Compound  Symmetry  System  Theory  Result  experiment
Ta₂NbN₃  R32, no. 155  +1.6% biaxial strain in the (10-10) plane  PBEsol  wavenumber of the lowest-lying optical phonon at the Brillouin zone centre (negative if imaginary) 211.7 cm⁻¹  -
SiWO4  Cmmm  -  PET-MAD-S 1.6 (machine-learned potential)  wavenumber of the lowest-lying optical phonon at the Brillouin zone centre (negative if imaginary) 158.9 cm⁻¹  -
CsAg₃S₂  C2/m, no. 12  -  PET-OMat-S (machine-learned potential)  wavenumber of the lowest-lying optical phonon at the Brillouin zone centre (negative if imaginary) 33.00 cm⁻¹  -
NaCl-type cesium iodide  -  +3% biaxial strain in the (001) plane  PBEsol  wavenumber of the lowest-lying optical phonon at the Brillouin zone centre (negative if imaginary) 46.67 cm⁻¹  -
Cd₂AgZn  Fm-3m, no. 225  -  r2SCAN  wavenumber of the lowest-lying optical phonon at the Brillouin zone centre (negative if imaginary) 93.31 cm⁻¹  -
AgLiCl₂  R-3m, no. 166  -  PBEsol  wavenumber of the lowest-lying optical phonon at the Brillouin zone centre (negative if imaginary) 82.08 cm⁻¹  -
spherocobaltite (cobalt carbonate)  -  -  MACE-MPA-0 (machine-learned potential)  wavenumber of the lowest-lying optical phonon at the Brillouin zone centre (negative if imaginary) 132.4 cm⁻¹  -
ScH₂F  P4/mmm, no. 123  -  PBE  wavenumber of the lowest-lying optical phonon at the Brillouin zone centre (negative if imaginary) -257.8 cm⁻¹  -
geikielite (magnesium titanate)  R-3, no. 148  -  PBE  wavenumber of the lowest-lying optical phonon at the Brillouin zone centre (negative if imaginary) 215.5 cm⁻¹; ⟨ε_∞⟩ 4.701; mean long-wavelength refractive index 2.168; birefringence (n_e − n_o) -0.306  refractive index = 2.19 (geikielite (hexagonal), mean index)
tetragonal rutile tin dioxide  -  -0.75% uniaxial strain along [100]  SevenNet-l3i5 (machine-learned potential)  wavenumber of the lowest-lying optical phonon at the Brillouin zone centre (negative if imaginary) 110.9 cm⁻¹  -
HfRe₂  P6₃/mmc, no. 194  +0.75% biaxial strain in the (0001) plane  PBEsol  wavenumber of the lowest-lying optical phonon at the Brillouin zone centre (negative if imaginary) 71.27 cm⁻¹  -
InGaAlAs3  P3m1  -  SevenNet-l3i5 (machine-learned potential)  wavenumber of the lowest-lying optical phonon at the Brillouin zone centre (negative if imaginary) 49.01 cm⁻¹  -
ordered Ta₀.₂₅Nb₀.₇₅N  P3m1, no. 156  -  PET-OMAD-S (machine-learned potential)  wavenumber of the lowest-lying optical phonon at the Brillouin zone centre (negative if imaginary) 93.03 cm⁻¹  -
PdCoGeSi  Pmn2₁, no. 31  -  PET-OMat-S (machine-learned potential)  wavenumber of the lowest-lying optical phonon at the Brillouin zone centre (negative if imaginary) 100.8 cm⁻¹  -
IrCuAl2  P4/mmm  at 2 GPa  PET-MAD-S 1.6 (machine-learned potential)  wavenumber of the lowest-lying optical phonon at the Brillouin zone centre (negative if imaginary) 122.2 cm⁻¹  -
WMoCSi  P3m1, no. 156  -  MACE-MPA-0 (machine-learned potential)  wavenumber of the lowest-lying optical phonon at the Brillouin zone centre (negative if imaginary) 101.8 cm⁻¹  -